{"formula": "rock-salt rubidium chloride", "sg": "Fm-3m", "xc": "LAK", "harmonic mean of the directional hole effective masses [m_e]": 1.750}